Computed values

(112̄0) ordered Hg₀.₂₅Mg₀.₇₅S₀.₇₅Se₀.₂₅ surface in P3m1, #156, 4.1 Å film | WC | ionisation energy: 5.9 eV
(111) diamond cubic Si surface in Fd3̄m, #227, 12.6 Å film, hydrogen-capped | PBEsol | ionisation energy: 4.7 eV
(112̄0) AgCuBr₂ surface in R3m, #160, 6.3 Å film | PBE | ionisation energy: 5.6 eV
(010) In₂GaPAs₂ surface in Imm2, #44, 8.3 Å film | PBE+D3 | ionisation energy: 4.8 eV
(100) ordered Ga₀.₂Al₀.₈P surface in I4̄m2, #119, 3.9 Å film | BLYP+D3 | ionisation energy: 5.6 eV
2H-WTe₂, nanosheet, 1 layer | PBE | ionisation energy: 4.7 eV
(001) LaNbO₄ surface in I4₁/a, #88, 11.7 Å film | PBE | ionisation energy: 6.9 eV
brucite MgH2O2 in P-3m1, sheet, 2 layers | PBE+D3(BJ) | ionisation energy: 4.5 eV